Simulation summary

alpha-quartz SiO2 in P3221, As on Si's site next to interstitial H, charge -1, spin 1/2, about C1 symmetry, nucleus: O with 1 Si at 1.58 Å and 1 As at 1.92 Å, 1.92 Å from the atom with the most spin; r2SCAN on HSE06 geometries (remark: this charge is never the stable one; in a test radical the isotropic part was over 25% off the all-electron value); ¹⁷O hyperfine coupling (Axx + Ayy + Azz)/3: -21.6 MHz; electron–nuclear dipolar coupling constant T for ¹⁷O (A∥ = A_iso + 2T): -15.2 MHz
baddeleyite-type hafnium oxide, point defect Moᵢ, charge -3, spin 1/2, about C1 symmetry, nucleus: O with 3 Hf at 2.05 to 2.10 Å, 2.97 Å from the atom with the most spin; DD-PBE0 on HSE06 geometries (remark: this charge is never the stable one); ¹⁷O hyperfine coupling (Axx + Ayy + Azz)/3: -32.9 MHz; electron–nuclear dipolar coupling constant T for ¹⁷O (A∥ = A_iso + 2T): -6.88 MHz; e²qQ/h for ¹⁷O: 0.93 MHz; Voronoi spin population of the atom: 0.078 electrons
α-alumina, V(O)–Cl(O), charge 0, spin 1/2, about C1 symmetry, nucleus: O with 4 Al at 1.85 to 2.05 Å, 2.95 Å from the atom with the most spin; HSE06; ¹⁷O hyperfine coupling (Axx + Ayy + Azz)/3: -38.8 MHz; electron–nuclear dipolar coupling constant T for ¹⁷O (A∥ = A_iso + 2T): -5.30 MHz; e²qQ/h for ¹⁷O: 2.76 MHz; asymmetry parameter η: 0.40; Voronoi spin population of the atom: 0.040 electrons; site-projected net spin of s character (PAW sphere): 0.004 electrons
m-zirconia, point defect Fe(Zr), charge -1, spin 5/2, about C1 symmetry, nucleus: O with 1 Fe at 1.97 Å and 2 Zr at 2.07 to 2.14 Å, 1.97 Å from the atom with the most spin; PBEsol on HSE06 geometries; ¹⁷O hyperfine coupling (Axx + Ayy + Azz)/3: -12.5 MHz; electron–nuclear dipolar coupling constant T for ¹⁷O (A∥ = A_iso + 2T): -2.08 MHz; e²qQ/h for ¹⁷O: -1.97 MHz; Voronoi spin population of the atom: 0.181 electrons